DFT results

At the DFT (r2SCAN) level, NdEuCuS₃ (Pnma, No. 62) shows an electron density of states mass of 1.9 m_e, an effective density of conduction states at 300 K of 6.5e+19 per cm³, a distance to the next conduction band of its spin of 0.07 eV, a hole density of states mass of 34 m_e, an effective density of valence states at 300 K of 4.9e+21 per cm³ and a distance to the next valence band of its spin of 0.00 eV.
At the r2SCAN+U shifted to the HSE06 gap level, Co₃(P₂O₇)₂ (P2₁/c, No. 14) shows a calculated onset above band gap of 0.00 eV, an onset of direct absorption at 10 per μm of 0.35 eV, a direct absorption at 589 nm of 6.6 per μm and an efficiency of an ideal solar cell 0.5 μm thick by direct absorption of 5.4 %.
At the DFT (r2SCAN) level, Na2ThGeS4 (P2/m) shows a r2SCAN gap without the coupling of 1.88 eV.
At the DFT (r2SCAN) level, YPd₄CuZn₂ (R3̄m, No. 166) shows an electrons per atom (filled shells, Zn 3d) of 10 and a band centre from the Fermi level (filled shells, Zn 3d) of -7.34 eV.
At the DFT (r2SCAN) level, TaNb₂Ru (F4̄3m, No. 216) shows an interband ε2 (3 eV) of 22 and an interband ε2 (5 eV) of 16.
According to DFT (r2SCAN), V₁₂Sn₃As (Pmmm, No. 47) has a states at the Fermi level per eV per atom of its element (V 3d) of 1.09, a states at the Fermi level per eV per atom of its element (Sn 5s) of 0.008, a states at the Fermi level per eV per atom of its element (Sn 5p) of 0.11, a states at the Fermi level per eV per atom of its element (As 4s) of 0.009 and a states at the Fermi level per eV per atom of its element (As 4p) of 0.069.
At the r2SCAN shifted to the HSE06 gap level, Na₃CeSc₂S₆ (C2/m, No. 12) shows a refractive index at long wavelengths of 2.12, an electronic permittivity of 4.51, a refractive index at 589 nm of 2.20, a birefringence at long wavelengths of 0.125, a birefringence at 589 nm of 0.151 and an onset of direct absorption at 1 per μm of 2.65 eV.
According to DFT (r2SCAN), CsAgIrF6 (C2) has a mean Bader charge (Cs) of 0.96 e, a mean Bader charge (Ag) of 0.81 e, a mean Bader charge (Ir) of 2.15 e and a mean Bader charge (F) of -0.65 e.
At the DFT (r2SCAN) level, MgAu₅As (P4/mmm, No. 123) shows a nearest neighbours (Au–As) of 2.73 Å, a nearest neighbours (Au–Au) of 2.88 Å and a nearest neighbours (Mg–Au) of 2.88 Å.
According to r2SCAN+U, Rb₂MnF₆ (Fm3̄m, No. 225) has an elastic constant (C11) of 32.8 GPa, an elastic constant (C12) of 15.2 GPa and an elastic constant (C44) of 9.9 GPa.
According to r2SCAN+rVV10, C₁₆H₁₅BrN₂S₂ (P1̄, No. 2) has an electron mass (at 6° from [111]) of 1.0 m_e, an electron mass (at 4° from [1−10]) of 12 m_e and an electron mass (at 25° from [11−1]) of 20 m_e.
At the DFT (r2SCAN) level, Ba₄YSn₃O₁₂ (Im3̄m, No. 229) shows a mean Bader basin volume (Ba) of 22.7 Å³, a mean Bader basin volume (Y) of 11.5 Å³, a mean Bader basin volume (Sn) of 9.7 Å³ and a mean Bader basin volume (O) of 13.9 Å³.
At the DFT (r2SCAN) level, CaCoZn₃ (Cmcm, No. 63) shows a plasma frequency of 2.67 eV, a rms Fermi velocity of 3.63 ×10⁵ m/s, a resistivity times mean free path of 27.8 ×10⁻¹⁶ Ω m², a lowest plasma frequency of 2.62 eV, a highest plasma frequency of 2.74 eV and a resistivity times mean free path along best axis of 26.1 ×10⁻¹⁶ Ω m².
At the DFT (r2SCAN) level, Hf4Fe2AsP (Pm) shows a magnetic moment of 0.0 μB/atom.
At the r2SCAN+rVV10 level, Ba₄TeSeI₂ (P2/m, No. 10) shows an electrons per atom (filled shells, Ba 5p) of 6.0, a band centre from the Fermi level (filled shells, Ba 5p) of -15.02 eV, an electrons per atom (filled shells, Te 5s) of 1.8, a band centre from the Fermi level (filled shells, Te 5s) of -11.83 eV, an electrons per atom (filled shells, Te 5p) of 5.4 and a band centre from the Fermi level (filled shells, Te 5p) of -3.61 eV.
According to DFT (r2SCAN), TlY₂PuO₈ (Cmmm, No. 65) has a formation energy of -2.6 eV/atom.